Computed values

[transition-state theory on optB88-vdW//r2SCAN+rVV10] hydroxylated hexagonal La2O3(0001), with 10.0 OH per nm², reaction O-H* + HfCp(NMe2)3 → O-Hf(NMe2)3* + CpH (HfCp(NMe2)3 = (cyclopentadienyl)tris(dimethylamido)hafnium), 1.20 nm² cell, gas at 10 Pa (remark: r2SCAN+rVV10 missed its lab check on sticking probabilities; a lower path may exist; includes a rearrangement of the surface; other bonds change too; the slab has a lower form; the surface has many forms, and lower ones may exist; with estimated vibrations): log10 of the rate constant from the adsorbed state in s⁻¹ at 250 °C = 7.2
[transition-state theory on optB88-vdW//r2SCAN+rVV10] β-Si3N4(0001) with a mixed termination of Si-H at 6.0 nm⁻² and NH at 6.0 nm⁻², reaction Si-H* + Ru(tmm)(CO)3 → Si-Ru(CO)3(tmm·H)* (Ru(tmm)(CO)3 = tricarbonyl(trimethylenemethane)ruthenium), in-plane cell area 1.50 nm², pressure of the gas 10 Pa (remark: r2SCAN+rVV10 missed its lab check on sticking probabilities; from a constrained structure, not a true saddle; with estimated vibrations): log10 of the rate constant from the adsorbed state in s⁻¹ at 250 °C = -6.5
[transition-state theory on ωB97M-V//r2SCAN+rVV10] methylated amorphous SiO2 (a model of SiOCH), with 2.8 Si-CH3 and 1.4 OH per nm², reaction O-[C3H9Si]* + Cu(hfac)2 → O-Cu(hfac)* + [C3H9Si]hfac (Cu(hfac)2 = bis(hexafluoroacetylacetonato)copper) at a full inhibitor layer of (dimethylamino)trimethylsilane (bound by SiMe3(NMe2) + H* → SiC3H9* + C2H7N; 0.7 per nm²), 1.45 nm² cell, gas at 10 Pa (remark: not checked against measurements; an unconfirmed saddle; crowded by its periodic images; one patch of a glass that a learned potential made; the slab may have a lower form; with estimated vibrations): log10 of the rate constant from the adsorbed state in s⁻¹ at 250 °C = -6.3
[transition-state theory on optB88-vdW//r2SCAN+rVV10] amorphous HfO2 with 6.7 OH/nm², reaction O-H* + HfCpCl3 → O-Hf(C5H5)Cl2* + HCl (HfCpCl3 = trichloro(cyclopentadienyl)hafnium) at a full inhibitor layer of aniline (bound by aniline + OH* → C6H6N* + H2O; 4.2 per nm²), in-plane cell area 1.19 nm², pressure of the gas 10 Pa (remark: not checked against measurements; a higher saddle may lie on the way; from a constrained structure, not a true saddle; one patch of a glass that a learned potential made; the products lie above the transition state; with estimated vibrations): log10 of the rate constant from the adsorbed state in s⁻¹ at 250 °C = -12.8
[transition-state theory on optB88-vdW//r2SCAN+rVV10] clean TiN(100) surface, reaction Si2Cl6 → Si(SiCl3)Cl2* + Cl* at a full inhibitor layer of butanethiol (bound by BuSH → C4H9S* + ½ H2; 5.6 per nm²), in-plane cell area 1.78 nm², pressure of the gas 10 Pa (remark: not checked against measurements; from a constrained structure, not a true saddle; the reference layer relaxed to a lower form; with estimated vibrations): log10 of the rate constant from the adsorbed state in s⁻¹ at 400 °C = -14.8
[transition-state theory on optB88-vdW//r2SCAN+rVV10] bare Ru(0001), reaction [C2H5O]* + Ru(EtCp)(dmpd) → dmpd* + [C2H5O]Ru(EtCp) (Ru(EtCp)(dmpd) = (2,4-dimethylpentadienyl)(ethylcyclopentadienyl)ruthenium) at a full inhibitor layer of ethanol (bound by EtOH → C2H5O* + ½ H2; 5.7 per nm²), less one molecule per cell,, 1.57 nm² cell, gas at 10 Pa (remark: not checked against measurements; from a constrained structure, not a true saddle; with estimated vibrations): log10 of the rate constant from the adsorbed state in s⁻¹ at 250 °C = -17.2
[transition-state theory on optB88-vdW//r2SCAN+rVV10] Si(100)-(2×1) surface with one NH2 and one H per dimer and all NH2 groups aligned on one side of the row, reaction Si-H* + Hf(MeCp)2Me(OMe) → Si-Hf(MeCp)2(OMe)* + CH4 (Hf(MeCp)2Me(OMe) = methoxo(methyl)bis(methylcyclopentadienyl)hafnium), in-plane cell area 1.18 nm², pressure of the gas 10 Pa (remark: r2SCAN+rVV10 missed its lab check on sticking probabilities; crowded by its periodic images; with estimated vibrations): log10 of the rate constant from the adsorbed state in s⁻¹ at 250 °C = -3.1
[transition-state theory on HSE06-D3(BJ)//r2SCAN+rVV10] amorphous Al2O3 with 7.2 OH/nm², reaction Mo(CO)6 → Mo(CO)5* + CO at a full inhibitor layer of octylphosphonic acid (bound by OctPO3H2 → OctPO3H2*; 4.5 per nm²), less one molecule per cell,, in-plane cell area 1.11 nm², pressure of the gas 10 Pa (remark: not checked against measurements; a higher saddle may lie on the way; an unconfirmed saddle; one patch of a glass that a learned potential made; the reference layer relaxed to a lower form; the slab has a lower form; with estimated vibrations): log10 of the rate constant from the adsorbed state in s⁻¹ at 250 °C = -12.6
[transition-state theory on ωB97M-V//r2SCAN+rVV10] amorphous TiO2 with 4.1 OH per nm², carrying the product of O-H* + Ru(chd)(CO)3 → O-Ru(CO)3(chd·H)*, reaction Ru(CO)3(chd·H)* + H2 → Ru(CO)2(chd·H)(H2)* + CO, in-plane cell area 1.46 nm², pressure of the gas 10 Pa (remark: not checked against measurements; a lower path may exist; one patch of a glass that a learned potential made; the ligand could probably leave far faster unaided; with estimated vibrations): log10 of the rate constant from the adsorbed state in s⁻¹ at 250 °C = -1.9
[transition-state theory on HSE06-D3(BJ)//r2SCAN+rVV10] (0001) surface of wurtzite CoO bearing 5.7 bridging OH groups per square nanometre, representing cobalt native oxide, reaction [C6H6N]* + Ru(tmm)(CO)3 → [C6H6N]Ru(tmm)(CO)2* + CO (Ru(tmm)(CO)3 = tricarbonyl(trimethylenemethane)ruthenium) at a full inhibitor layer of aniline (bound by aniline + OH* → C6H6N* + H2O; 3.6 per nm²), in-plane cell area 1.40 nm², pressure of the gas 10 Pa (remark: not checked against measurements; from a constrained structure, not a true saddle; with estimated vibrations): log10 of the rate constant from the adsorbed state in s⁻¹ at 250 °C = -27.3
[transition-state theory on optB88-vdW//r2SCAN+rVV10] amorphous Ta2O5 with 4.7 OH per nm², carrying the product of O-H* + Mo(PhEt)2 → O-Mo(PhEt)(PhEt·H)*, reaction Mo(PhEt)(PhEt·H)* + H2 → MoH(PhEt)(PhEt·H)* + H* (with that H on an atom that held the fragment), 1.27 nm² cell, gas at 10 Pa (remark: not checked against measurements; a higher saddle may lie on the way; a lower path may exist; includes a rearrangement of the surface; one patch of a glass that a learned potential made; the adsorbed and transition states count from slightly different forms of the surface; the precursor's own reaction is doubtful; the reference surface isn't in its lowest form; the slab has a lower form; the surface rearranged as it relaxed; with estimated vibrations): log10 of the rate constant from the adsorbed state in s⁻¹ at 250 °C = 0.1
[transition-state theory on rev-vdW-DF2//r2SCAN+rVV10] bare Cu(111), reaction Ru(tmm)(CO)3 → Ru(tmm)(CO)2* + CO* (Ru(tmm)(CO)3 = tricarbonyl(trimethylenemethane)ruthenium) at a full inhibitor layer of octylphosphonic acid (bound by OctPO3H2 → PC8H18O3* + ½ H2; 5.4 per nm²), 1.48 nm² cell, gas at 10 Pa (remark: not checked against measurements; a surface atom is drawn up, over an unknown barrier; from a constrained structure, not a true saddle; the inhibitors move aside, over an unknown barrier; with estimated vibrations): log10 of the rate constant from the adsorbed state in s⁻¹ at 250 °C = -52.0
[transition-state theory on optB88-vdW//r2SCAN+rVV10] W(110) + (2×1)-O(3-fold hollow) at θ = 1/2, reaction [C6H6N]* + Ru(EtCp)2 → EtCp* + [C6H6N]Ru(EtCp) (Ru(EtCp)2 = bis(ethylcyclopentadienyl)ruthenium) at a full inhibitor layer of aniline (bound by aniline → C6H6N* + ½ H2; 3.5 per nm²), less one molecule per cell,, in-plane cell area 1.70 nm², pressure of the gas 10 Pa (remark: not checked against measurements; a lower path may exist; an inhibitor lifts off the surface, over an unknown barrier; from a constrained structure, not a true saddle; with estimated vibrations): log10 of the rate constant from the adsorbed state in s⁻¹ at 250 °C = -20.5
[transition-state theory on rev-vdW-DF2//r2SCAN+rVV10] Mo(110) + (2×1)-O(3-fold hollow) at θ = 1/2, reaction [C6H5N]H* + Ru(EtCp)2 → [C6H5N]Ru(EtCp)* + EtCpH (Ru(EtCp)2 = bis(ethylcyclopentadienyl)ruthenium) at a full inhibitor layer of aniline (bound by aniline → C6H6N* + ½ H2; 3.9 per nm²), less one molecule per cell,, in-plane cell area 1.82 nm², pressure of the gas 10 Pa (remark: not checked against measurements; from a constrained structure, not a true saddle; with estimated vibrations): log10 of the rate constant from the adsorbed state in s⁻¹ at 250 °C = -30.5
[transition-state theory on ωB97M-V//r2SCAN+rVV10] Si0.5Ge0.5(100) with Si–Ge dimers each carrying OH on the Si and H on the Ge, the OH alternating sides along the row, reaction Ru(tmm)(CO)3 → Ru(tmm)(CO)2* + CO (Ru(tmm)(CO)3 = tricarbonyl(trimethylenemethane)ruthenium), in-plane cell area 1.22 nm², pressure of the gas 10 Pa (remark: r2SCAN+rVV10 missed its lab check on sticking probabilities; one random arrangement of the alloy; with estimated vibrations): log10 of the rate constant from the adsorbed state in s⁻¹ at 250 °C = -2.8
[transition-state theory on rev-vdW-DF2//r2SCAN+rVV10] amorphous MoO3 with 4.1 OH per nm² (a model of molybdenum's native oxide), reaction C4H12NOSi* + H2 → C4H13NOSi + H* at a full inhibitor layer of bis(dimethylamino)dimethylsilane (bound by SiMe2(NMe2)2 + H* → SiC4H12N* + C2H7N; 2.0 per nm²), 1.46 nm² cell, gas at 10 Pa (remark: r2SCAN+rVV10 missed its lab check on layers' densities and losses; one patch of a glass that a learned potential made; with estimated vibrations): log10 of the rate constant from the adsorbed state in s⁻¹ at 250 °C = -6.7
[transition-state theory on optB88-vdW//r2SCAN+rVV10] bare Pt(111) surface, reaction MoCl5 → MoCl4* + Cl* at a full inhibitor layer of butanethiol (bound by BuSH → C4H9S* + ½ H2; 5.4 per nm²), in-plane cell area 1.67 nm², pressure of the gas 10 Pa (remark: not checked against measurements; an unconfirmed saddle; each molecule is taken to wait as the bound ion; includes a rearrangement of the surface; the adsorbed precursor is ionized, so this holds only at about one per cell; the inhibitors move aside, over an unknown barrier; with estimated vibrations): log10 of the rate constant from the adsorbed state in s⁻¹ at 400 °C = -8.6